Computed values

intermetallic Ce2Pd2Pb (P4/mbm), (100)-oriented surface, 11.7 Å film
functional: HSEsol
computed bandgap energy: 0.00 eV

Hf1 S3 Se1 Zr1 (C2/m), 2D slab, 1 layer
functional: LDA
computed bandgap energy: 0.65 eV

Al5P4Sb (I-4), (100) surface, 4.4 Å film
functional: HSE06
computed bandgap energy: 0.61 eV

CrIr2Pd (R-3m), (11-20) surface, 8.0 Å film
functional: HSE06
computed bandgap energy: 0.00 eV

WN2 (P6422)
functional: HSE06
computed bandgap energy: 1.61 eV

zinc-blende BP (F-43m), (110) surface, 9.6 Å film
functional: GGA-PBEsol
computed bandgap energy: 0.39 eV
measured: bulk BP (zinc blende, F-43m): band gap 2.0 eV

IrB2 (Pmmn)
functional: HSE03
computed bandgap energy: 0.00 eV

intermetallic Pt2Cu, (0001)-oriented film, about 13 Å thick
functional: HSE12s
computed bandgap energy: 0.00 eV

Lu5 O12 Sb1 Te1 (P1)
functional: r2SCAN+D3(BJ)
computed bandgap energy: 2.37 eV

intermetallic Ti4Fe (I4/m)
functional: HSE06
computed bandgap energy: 0.00 eV

indium tin antimonide InSnSb (P3m1), (11-20)-oriented surface, 10.7 Å film
functional: LDA
computed bandgap energy: 0.00 eV

strontium magnesium chromium nitride SrMg2CrN4 (Pmn21), (010)-oriented surface, 11.2 Å film
functional: MS-PBEl
computed bandgap energy: 1.61 eV

Ru2Ge3 (P-4c2)
functional: GGA-PBEsol
computed bandgap energy: 0.31 eV
measured: band gap 0.34 eV (tetragonal (high-temperature), high-temperature phase, from resistivity, resistivity vs temperature)

KGaSe2 (C2/c), (001) surface, 21.4 Å film
functional: HISS
computed bandgap energy: 3.78 eV

BaAl2Se2Te2 (Cccm)
functional: GGA-PBEsol
computed bandgap energy: 2.01 eV

magnesium zinc oxide MgZnO2 (P4/nmm)
functional: r2SCAN+rVV10
computed bandgap energy: 2.73 eV
measured: Mg0.5Zn0.5O (alloy): band gap 4.5 eV (film)

calcium magnesium cobalt sulfide Ca4Mg3CoS8 (Fmm2)
functional: HSE06
computed bandgap energy: 2.36 eV

P1 Pd1 S1 (Pbcn), 2D slab, 1 layer
functional: HISS
computed bandgap energy: 2.77 eV
measured: bulk P1 Pd1 S1 (Pbcn): band gap 1.4 eV (single crystal, 300 to 450 K, thermal gap, twice the activation energy, resistivity vs temperature)

copper antimonide Cu8Sb, (110)-oriented film, about 11 Å thick
functional: GGA-PBEsol
computed bandgap energy: 0.00 eV

yttrium zirconium selenide YZrSe3 (P21/m)
functional: HISS
computed bandgap energy: 0.00 eV

intermetallic Au3Cu (Pm-3m), (311)-oriented surface, 3.6 Å film
functional: r²SCAN
computed bandgap energy: 0.00 eV
measured: bulk Au3Cu (ordered L1_2, Pm-3m): band gap 0 eV (metallic, no gap)

intermetallic Ir8Rh (I4/mmm)
functional: optB88-vdW
computed bandgap energy: 0.00 eV

Pb2 Se1 Sn2 Te3 (C2/m), (100)-oriented surface, 21.8 Å film
functional: HSE06
computed bandgap energy: 0.62 eV

intermetallic MgCd7Ga (Fmm2)
functional: HSE06
computed bandgap energy: 0.00 eV

Sc3 Se2 Te2 (C2/m), (110)-oriented surface, 11.1 Å film
functional: v2-sregTM
computed bandgap energy: 0.00 eV

calcium scandium selenide CaScSe2 (P4/nmm), (100)-oriented surface, 9.9 Å film
functional: r2SCAN+rVV10
computed bandgap energy: 0.00 eV

intermetallic PdHg (P213), (110)-oriented surface, 11.0 Å film
functional: MS-PBEl
computed bandgap energy: 0.00 eV

intermetallic Zr2InAl (Pmmm), (110)-oriented surface, 10.0 Å film
functional: HSE03
computed bandgap energy: 0.00 eV

Hf1 N2 Se1 Ti1 (C2/m)
functional: r2SCAN+SOC
computed bandgap energy: 0.00 eV

intermetallic Hf3Rh2PdAl3 (P-62m), (10-10)-oriented surface, 12.3 Å film
functional: HSE06
computed bandgap energy: 0.00 eV

Ni4ZnAl (C2/m), (100) surface, 3.8 Å film
functional: HSE06
computed bandgap energy: 0.00 eV

As2 In2 O1 Rb2 (C2/m), (010)-oriented surface, 10.7 Å film
functional: HSE06
computed bandgap energy: 1.39 eV